We ran r2SCAN+rVV10 on Cu2CsCl3 (space group Cmcm) and found that its gap slope with pressure is 23.1 meV/GPa, its theoretical gap slope with log volume is -0.36 eV, its theoretical least direct gap slope with log volume is -0.36 eV and its hydrostatic bulk modulus is 15.6 GPa.
When YCuF6 (space group R-3) is calculated with r2SCAN, the gap slope with pressure is -22.9 meV/GPa, the theoretical gap slope with log volume is 0.40 eV, the theoretical least direct gap slope with log volume is 0.36 eV, the log moment slope with log volume is -0.02 and the hydrostatic bulk modulus is 17.3 GPa.
We ran r2SCAN+rVV10 on In3YSe6 (space group P2_1/m) and found that its gap slope with pressure is 73.0 meV/GPa, its theoretical gap slope with log volume is -4.47 eV, its theoretical least direct gap slope with log volume is -4.30 eV and its hydrostatic bulk modulus is 61.2 GPa.
When Hf3Ca2O8 (space group C2/m) is calculated with r2SCAN, the gap slope with pressure is -2.0 meV/GPa, the theoretical gap slope with log volume is 0.24 eV, the theoretical least direct gap slope with log volume is 0.09 eV and the hydrostatic bulk modulus is 122 GPa.
When ErSeO3F (space group P2_1/c) is calculated with r2SCAN (remark: 4f levels left out), the gap slope with pressure is -5.1 meV/GPa, the theoretical gap slope with log volume is 0.36 eV, the theoretical least direct gap slope with log volume is 0.54 eV and the hydrostatic bulk modulus is 71.0 GPa.
We ran r2SCAN on monoclinic Li2SnO3 (space group C2/c) and found that its gap slope with pressure is 47.2 meV/GPa, its theoretical gap slope with log volume is -4.55 eV, its theoretical least direct gap slope with log volume is -4.55 eV and its hydrostatic bulk modulus is 96.4 GPa.
When STAS (TaAl3Sr3Si2O14) is calculated with r2SCAN, the gap slope with pressure is 34.9 meV/GPa, the theoretical gap slope with log volume is -3.76 eV and the hydrostatic bulk modulus is 108 GPa.
We ran r2SCAN on Ti3GeO8 (space group C222) and found that its gap slope with pressure is 2.1 meV/GPa, its theoretical gap slope with log volume is -0.41 eV, its theoretical least direct gap slope with log volume is -0.11 eV and its hydrostatic bulk modulus is 196 GPa.
We ran r2SCAN on La2BaTeO7 (space group P2_1/c) and found that its gap slope with pressure is 32.3 meV/GPa, its theoretical gap slope with log volume is -2.93 eV, its theoretical least direct gap slope with log volume is -3.29 eV and its hydrostatic bulk modulus is 90.8 GPa.
When C8H24F6N2Tc (space group R-3) is calculated with r2SCAN+rVV10, the gap slope with pressure is -17.4 meV/GPa, the theoretical gap slope with log volume is 0.31 eV, the theoretical least direct gap slope with log volume is -0.79 eV, the log moment slope with log volume is 0.01 and the hydrostatic bulk modulus is 17.6 GPa.
We ran r2SCAN+rVV10 on C6H6N4O8 (space group P-1) and found that its gap slope with pressure is -25.5 meV/GPa, its theoretical gap slope with log volume is 0.46 eV, its theoretical least direct gap slope with log volume is 0.90 eV and its hydrostatic bulk modulus is 18.1 GPa.
When Na4SiSe4 (space group Pnma) is calculated with r2SCAN+rVV10, the gap slope with pressure is 80.1 meV/GPa, the theoretical gap slope with log volume is -1.78 eV, the theoretical least direct gap slope with log volume is -1.78 eV and the hydrostatic bulk modulus is 22.2 GPa.
We ran r2SCAN+rVV10 on Sr2Sb2O2Te3 (space group C2/m) and found that its gap slope with pressure is -98.4 meV/GPa, its theoretical gap slope with log volume is 3.58 eV, its theoretical least direct gap slope with log volume is 1.45 eV and its hydrostatic bulk modulus is 36.4 GPa.
When Zr4O5N2 (space group P1) is calculated with r2SCAN, the gap slope with pressure is 0.9 meV/GPa, the theoretical gap slope with log volume is -0.21 eV, the theoretical least direct gap slope with log volume is -0.71 eV and the hydrostatic bulk modulus is 225 GPa.
We ran r2SCAN on HfZnSr2S5 (space group Cmc2_1) and found that its gap slope with pressure is -53.5 meV/GPa, its theoretical gap slope with log volume is 2.74 eV, its theoretical least direct gap slope with log volume is 2.48 eV and its hydrostatic bulk modulus is 51.3 GPa.
We ran r2SCAN on GeP7 (space group P21/c) and found that its gap slope with pressure is -61.3 meV/GPa, its theoretical gap slope with log volume is 1.68 eV, its theoretical least direct gap slope with log volume is 2.80 eV and its hydrostatic bulk modulus is 27.4 GPa.
When MgY2F8 (space group C2/m) is calculated with r2SCAN, the gap slope with pressure is 36.1 meV/GPa, the theoretical gap slope with log volume is -3.41 eV, the theoretical least direct gap slope with log volume is -3.44 eV and the hydrostatic bulk modulus is 94.4 GPa.
When La2SF4 (space group P42/mnm) is calculated with r2SCAN, the gap slope with pressure is 49.3 meV/GPa, the theoretical gap slope with log volume is -4.95 eV, the theoretical least direct gap slope with log volume is -4.95 eV and the hydrostatic bulk modulus is 100 GPa.
When TbSeO3Cl (space group Pnma) is calculated with r2SCAN (remark: 4f levels left out), the gap slope with pressure is -52.2 meV/GPa, the theoretical gap slope with log volume is 1.73 eV and the hydrostatic bulk modulus is 33.1 GPa.
We ran r2SCAN on perovskite ZrLaO2N and found that its gap slope with pressure is -7.9 meV/GPa, its theoretical gap slope with log volume is 1.42 eV, its theoretical least direct gap slope with log volume is 1.24 eV and its hydrostatic bulk modulus is 180 GPa.
We ran r2SCAN+rVV10 on Hg2TeO3 (space group Pma2) and found that its gap slope with pressure is -162 meV/GPa, its theoretical gap slope with log volume is 3.26 eV, its theoretical least direct gap slope with log volume is 3.39 eV and its hydrostatic bulk modulus is 20.2 GPa.
When Ca5Sb2Te2 (space group Cmce) is calculated with r2SCAN+rVV10, the gap slope with pressure is -93.2 meV/GPa, the theoretical gap slope with log volume is 3.65 eV, the theoretical least direct gap slope with log volume is 3.65 eV and the hydrostatic bulk modulus is 39.1 GPa.
When turquoise (CuAl6(PO4)4(OH)8·4H2O) is calculated with r2SCAN, the gap slope with pressure is 3.9 meV/GPa, the theoretical gap slope with log volume is -0.32 eV, the theoretical least direct gap slope with log volume is -0.33 eV and the hydrostatic bulk modulus is 81.6 GPa.
When YOF (space group P2_1/c) is calculated with r2SCAN, the gap slope with pressure is 25.8 meV/GPa, the theoretical gap slope with log volume is -3.29 eV, the theoretical least direct gap slope with log volume is -3.55 eV and the hydrostatic bulk modulus is 127 GPa.